- a-InGaZnO4 obtained at a quenching rate of 3 K ps⁻¹, O atom (neighbours Ga at 1.82 Å (which has 3 O), Zn at 1.89 Å (4 O), In at 2.18 Å (6 O); 3.0 Å from the defect) at an O vacancy holding one H (charge 0; as H on metal; the missing O was bonded to 1 In, 1 Ga and 2 Zn; nearest metals Ga at 1.8 Å, Zn at 2.1 Å, In at 2.4 Å, Zn at 2.5 Å and Ga at 3.5 Å): LAK on r2SCAN geometries (remark: a learned potential made the glass; it may ionize in a larger cell; this form is never the stable one in HSE06) integrated s spin density within the atom's PAW sphere 0.005 electrons, p-orbital spin population in the atom's PAW sphere 0.063 electrons